First-principles data

Crystal	Symmetry	System	Method	Remark	Result
gas-phase reaction Hf(NCO)(OMe)3 → Hf(OMe)3 + NCO	-	-	a collision-limit estimate on r2SCAN-D4//PBE0-D3(BJ)	not checked against measurements	upper bound on log10(k∞/s⁻¹) at 200 °C -35.9; upper bound on log10(k∞/s⁻¹) at 300 °C -26.0; upper bound on log10(k∞/s⁻¹) at 400 °C -19.0
zinc-blende GaAs	-	Pd_Ga, using elemental reference phases for the atomic chemical potentials	HSE06	a lower state may be missing; a hybrid suits this metal reservoir poorly; not checked against measurements	defect formation energy with E_F halfway between the VBM and CBM 1.69 eV; q minimizing the formation energy E_f(q) at E_F = E_g/2 above the VBM -1 e; defect formation energy ΔH_D,q (q = 0, E_F = E_V) 1.77 eV; defect formation energy ΔH_D,q (q = -1, E_F = E_V) 2.37 eV
reaction Ir(Cp)* + O* → Ir* + cyclo[CH(O)CHCHCHCH]* on Ir(211)	-	-	r2SCAN+rVV10//rev-vdW-DF2	the same calculation in rev-vdW-DF2 missed its lab check; the saddle is only one stage's, and another may be higher; a much lower path may exist; DFT didn't follow the whole path	activation barrier from reactants adsorbed at infinite separation 2.45 eV
H at an O vacancy site in amorphous Ga Zn oxide with Ga and Zn in the atomic ratio 1:2	-	-	r2SCAN	a learned potential made the glass; not checked against measurements	standard deviation of the per-H reaction energy for H uptake by the vacancy from H2 gas across sites, charge state 0 when empty, +1 when filled, E_F at the conduction band minimum 0.25 eV; standard deviation of the per-H reaction energy for H uptake by the vacancy from H2 gas across sites, charge state +2 when empty, +1 when filled, E_F at the conduction band minimum 0.35 eV
zinc-blende BP	F-43m	interstitial Ru	r2SCAN	the spin is unsure; a lower state may be missing	m_loc(Ru), q = -1, PAW-sphere projection 0.40 μ_B
the 180° domain wall on (31-40) in wurtzite BeO	-	an IDB* with a kink every 3½ cells, whose step moves those kinks, at +4% biaxial strain across the polar axis	r2SCAN	not checked against measurements	wall energy 199.9 mJ/m²; domain-wall sideways-motion barrier per unit area (entire wall advancing one step) 118.7 mJ/m²; difference in polarization between the domains on either side of the wall 227.6 μC/cm²
ZrO2:Gd (Pca2₁, 6.25% cation-site substitution, 1.56% of O sites vacant for charge balance)	-	uniform switching with polar-spacer interchange, (001) film, ε_biax = -2%, one quasirandom Zr30Gd2O63 cell	HSE06 on r2SCAN+rVV10 geometries	not checked against measurements	barrier height for polarization switching 23.5 meV per formula unit
the gas-phase reaction Cd(OMe)2 → Cd(OMe) + OMe	-	-	a collision-limit estimate on r2SCAN-D4//PBE0-D3(BJ)	not checked against measurements	upper bound on log10(k∞/s⁻¹) at 200 °C -8.7; upper bound on log10(k∞/s⁻¹) at 300 °C -3.9; upper bound on log10(k∞/s⁻¹) at 400 °C -0.6
4H-SiC:Sn (P63mc, [Sn] = 1.3×10²¹ cm⁻³, 2.78% of C sites)	-	uncharged dopants in a regular array, each on a hexagonal site next to 4 silicon atoms, r2SCAN lattice as before doping, 3m symmetry at the dopant, SOC ignored	HSE06 on r2SCAN geometries	not checked against measurements; another form is close in energy, and other methods may prefer it	dopant scattering strength for electrons 0.40 eV from the band edge at scattering vector 0.79 Å⁻¹, as rms matrix element times cell volume 64 eV Å³
isolated slab with 3 metal-atom layers built from bulk ferroelectric Pca21 HfO2 in the (101) orientation	-	polar axis [001], no adsorbates, faces labeled by the initial (as-cut) polarization direction	PBEsol on r2SCAN+rVV10 geometries	not checked against measurements; the film left that phase as it relaxed, and what it became depends on the search	surface excess energy per unit area relative to the parent crystal, averaged over both sides 1.631 J m-2; energy with respect to the bulk monoclinic (P21/c) phase 1295.4 meV per cation; vacuum level (VL) offset of the +P face with respect to the −P face 0.00 eV
single Rh adatom on a clean TiN(111) slab terminated by Ti	-	-	rev-vdW-DF2	the same calculation in r2SCAN+rVV10 missed its lab check on metal adatoms	adatom adsorption energy E_ads (gas-phase atom as zero, negative if bound) -6.736 eV
wurtzite AlN co-doped with Mg (8.33% of cation sites) and Si (8.33% of cation sites)	-	(0001) layer biaxially strained by +1%, one Al40Mg4Si4N48 quasirandom cell, no configurational averaging	PBEsol	not checked against measurements	a lattice parameter 3.150 Å; lattice constant c 4.961 Å
aqueous reaction with reactants HCl and GeH(OH)(GeH3)2 and products H2O and GeHCl(GeH3)2	-	undissociated species, c = 1 mol/L, pure H2O as implicit solvent only	LC-ωPBE-D3(BJ)/SMD//B3LYP-D4	checked against only a few measurements	reaction Gibbs energy Δ_rG at 25 °C -55.6 kJ mol⁻¹
Al at the Mo/β-Si3N4 coincidence phase boundary, (110) plane of Mo against (0001) plane of β-Si3N4	-	one solute atom per 1.05 nm², with Si3N4 strained 3.6% and 1.5% to fit a 15:2 surface-cell match at 19.5° rotation	PBEsol	the same calculation in r2SCAN missed its lab check; an idealized interface, with no sites tried inside the Si3N4; the fracture surfaces are metastable	change in ideal work of separation per segregant atom, Rice-Wang thermodynamic model, segregant on the Mo fracture surface (negative if embrittling) -0.54 eV
V_O with added H near the a-HfO2/a-In2O3 interface	-	6.5 Å from interface 1 on the amorphous In2O3 side	r2SCAN	one site in one model; the passivant doesn't stay bonded at the defect; its depth differs with its charge; this method missed its lab check	O-H bond length, charge state +3 0.987 Å; harmonic O-H stretch wavenumber, charge state +3 3344 1/cm; anharmonic ν̃(O–H) stretch, charge state +3 3060 1/cm; harmonic O–D stretching frequency, charge state +3 2435 1/cm; anharmonic O-D LVM wavenumber, q = +3 2286 1/cm
Mo(111): C2H6* → 2 CH3*	-	-	optB88-vdW//rev-vdW-DF2	not checked against measurements	energy change of the surface reaction, each species adsorbed on its own -0.32 eV
a-SiO2 terminated by OH at an areal density of 4.1 nm⁻²	-	band of the Si-O stretch of OH bonded to Si (mixed with the motion of the slab's own bonds; the lower in wavenumber of 2 such; one mode per cell) at the reacting site before the step O-H* + SiHCl3 → O-SiHCl2* + HCl, slab model with a cell area of 1.5 nm²	PBEsol	such values missed their lab check in r2SCAN+rVV10; one small patch, and a learned potential made the glass; less sure, as it couples to atoms that were held	ν̃_harm 899 1/cm
amorphous WO3 with 4.1 OH per nm² (a model of tungsten's native oxide)	-	reaction O-H* + MoCl5 → O-MoCl4* + HCl at a full inhibitor layer of (dimethylamino)trimethylsilane (bound by SiMe3(NMe2) + H* → SiC3H9* + C2H7N; 2.7 per nm²), less one molecule per cell,, 1.46 nm² cell	optB88-vdW//r2SCAN+rVV10	not checked against measurements; a product has no bond to the surface, and might desorb; a surface atom is drawn up, over an unknown barrier; may be too low, as electrons probably enter the slab's coarsely sampled conduction band; one patch of a glass that a learned potential made	reaction energy to the adsorbed products, relative to the separated reactants -0.76 eV; energy of the separated products relative to the separated reactants -0.35 eV
Nb4NiSi	P4/mcc, #124	geometry optimized at the r²SCAN level	LAK + Boltzmann transport with a constant mean free path	the same calculation in r2SCAN missed its lab check; so anisotropic that a polycrystal's value can lie far from the mean	ordinary Hall effect (OHE) coefficient in a weak a-axis magnetic field at 295 K (negative for electrons) 2.29 ×10⁻¹⁰ m³/C; low-field ordinary R_H (295 K, H ∥ c) 5.10 ×10⁻¹⁰ m³/C; directionally averaged low-field Hall coefficient R_0 at T = 295 K 3.23 ×10⁻¹⁰ m³/C
low-density amorphous InGaZnO4 (4.75 g/cm³)	-	O atom (neighbours Ga at 1.85 Å (which has 4 O), In at 2.13 Å (5 O), In at 2.14 Å (5 O)), no defects, quench #1	r2SCAN ΔSCF	not checked against measurements; a learned potential made the glass	E_B(O 1s) − ⟨E_B(O 1s, defect-free film)⟩ -0.05 eV
dissociation of gaseous As(SH)3 into As(SH)2 and SH	-	-	r2SCAN-D4//ωB97X-D3(BJ)	not checked against measurements	ΔE_diss(0 K) 2.37 eV
Rh_Pd in a penta-PdSe2 single layer without substrate	-	-	dielectric-dependent range-separated hybrid r2SCAN	-	stable defect charge q (E_F = midgap) 0.00 e; highest stable charge state 0.00 e; smallest stable q (signed) -1 e
fluorinated anatase TiO2(101), with 10.3 F per nm²	-	reaction Ti* + 4 F* + 2 SiCl4(g) → Ti vacancy + TiF2Cl2(g) + 2 SiFCl3(g) at a top Ti atom (originally bonded to 4 O and 2 F), 1.16 nm² cell	rev-vdW-DF2//r2SCAN+rVV10	r2SCAN+rVV10 missed its lab check on which materials etch	net reaction energy per atom removed 2.38 eV
surface reaction SiBrN(CH3)2(a) → SiN(CH3)2(a) + Br(a) on the Si termination of hexagonal MoSi2(10-11)	-	-	r2SCAN+rVV10//rev-vdW-DF2	the same calculation in rev-vdW-DF2 missed its lab check	transition-state energy relative to the adsorbed reactant 0.58 eV